Calculated properties

| Crystal | Theory | Remark | Thermodynamic threshold energy at 0 K [eV] |
|---|---|---|---|
| gas-phase reaction e + CuCl2 → CuCl + Cl⁺ + 2e | CCSD(T)//ωB97X-D3(BJ) | not checked against measurements | 15.38 |
| the gas-phase ion-pair formation e⁻ + Rh(CO)(PH3) → Rh(CO)⁻ + PH3⁺ + e⁻ | PBE0-D3(BJ)//ωB97X-D3(BJ) | not checked against measurements | 10.01 |
| gas-phase dissociative ionization e⁻ + InF3(SMe2) → InF3 + Me2S⁺ + 2 e⁻ | PBE0-D3(BJ)//ωB97X-D3(BJ) | not checked against measurements | 9.76 |
| reaction TiF2(OH)(g) + e⁻ → TiF(OH)⁺(g) + F(g) + 2e⁻ | CCSD(T)//ωB97X-D3(BJ) | not checked against measurements | 13.80 |